{"formula": "P2Se3", "case": "sheet, -1% uniaxial strain in its plane, at right angles to a shortest lattice vector", "xc": "GGA-PBEsol", "hole mass (harmonic mean over directions) [m_e]": 0.691, "energy relative to the unstrained cell [meV/atom]": 0.541, "uniaxial stress, positive in tension [N/m]": -0.361}
{"formula": "ordered AlP0.5As0.5", "sg": "No. 31", "xc": "rev-vdW-DF2", "remark": "doubtful", "hole mass (harmonic mean over directions) [m_e]": 0.455}
{"formula": "BN4Sc3", "sg": "No. 6", "case": "under 6 GPa pressure", "xc": "GGA-PBEsol", "hole mass (harmonic mean over directions) [m_e]": 0.985}
{"formula": "tetragonal gamma-lithium metaaluminate", "xc": "mBJ", "hole mass (harmonic mean over directions) [m_e]": 3.073}